PbLu2S4 in Fd-3m by HSE → computed bandgap energy 2.69 eV
MnIn15Te7Se16Cl in Cm by r²SCAN+rVV10 (remark: the magnetic order is undecided) → largest atomic magnetic moment 4.25 Bohr magnetons, spontaneous magnetization 0.04 T, FM stabilisation energy against the most favourable competing order -0.2 meV per magnetic atom
ordered Bi2Te0.5Se2.5(0001) surface in P-3m1 by r²SCAN+rVV10 → specific surface energy 0.14 J/m^2
Mg2Ni3Pt(20-25) surface in R-3m by r²SCAN → specific surface energy 1.79 J/m^2
BeCdSn2As4 in I-42m by r²SCAN+rVV10 → total magnetic moment per atom 0.00 Bohr magnetons per atom
Mg2SnGeP4 in Pc by r²SCAN+rVV10 → compression modulus 68 GPa
Sn28O41Se in P1 by rev-vdW-DF2 → crystallographic density Dx 5.43 g/cm3, energy above the lowest-energy combination of other phases 54 meV atom⁻¹
Mg3Mn(BF4)8 in P2/m by r²SCAN+rVV10 → crystallographic density Dx 2.55 g/cm3, energy above the lowest-energy combination of other phases 9 meV atom⁻¹, crystal binding energy relative to isolated atoms 5.24 eV per atom
LiMn6Ge6 in P6/mmm by r²SCAN → average volume per atom 14.2 Å^3/atom
LaBiO2S in I4mm by r²SCAN+rVV10 → computed bandgap energy 2.29 eV
Hf16Ti6IrNbO48 in Cmmm by r²SCANh → average volume per atom 11.8 Å^3/atom
LiTiTa3N5(150) surface in C2 by r²SCAN → specific surface energy 2.31 J/m^2